First-principles data

formula & case & method & remark & result \\
\hline
SiO$_2$ on (001) silicon (model 2) & Si atom (bonded to 1 H at 1.48 Å, 1 O at 1.62 Å and 2 Si at 2.30 to 2.31 Å; bonded to the added H; 2.3 Å into the Si from the interface) at a regular Si-Si bond with added H (charge 0; spin moment 1 μB; 1.8 Å into the Si from the interface) in a stack & r²SCAN ΔSCF on HSE06 geometries & atoms' shifts narrowly missed their lab check; one small model of the interface; the mean of any spin-split line; atoms move off their sites; the passivant doesn't stay bonded at the defect; the named bond stays whole, and another breaks; the frozen core made Si's shifts 12% too large in test molecules & E$_B$(Si 2p, with defect) − E$_B$(Si 2p, same atom without defect) -0.36 eV \\
c-Si & palladium substitutional (Pd$_{Si}$), charge 0, atom: Si with 3 Si at 2.30 to 2.39 Å and 1 Pd at 2.34 Å, 2.3 Å from the defect & PBEsol ΔSCF on r²SCAN geometries & such values missed their lab check; the ground state's spin is unsure; one k-point can split like atoms by about 0.3 eV; the frozen core may make Si's shifts 10 to 20% too large & Si 2p core-level binding energy shift from the defect-free crystal -0.61 eV \\
SiO2 on the polar faces of 4H-SiC & Si atom (bonded to 1 F at 1.59 Å and 3 C at 1.86 to 1.89 Å; bonded to the added F; 0.8 Å into the 4H-SiC from the interface at the Si face (0001) of 4H-SiC) at a Si dangling bond (backed by three C) with added F (charge 0; 0.1 Å into the 4H-SiC from the interface at the Si face (0001) of 4H-SiC) in a stack & HSE06 ΔSCF & atoms' shifts narrowly missed their lab check; one small model of the interface; the frozen core made Si's shifts 12% too large in test molecules & Si 2p core-level shift relative to the mean binding energy inside defect-free 4H-SiC 0.77 eV \\